First-principles data

cubic ordered Sc3Al0.5Ga0.5N [Fm-3m, No. 225] by PET-OMat-S (machine-learned potential) → transverse speed of sound in a polycrystal 4.782 km/s, elastic Debye temperature 608.9 K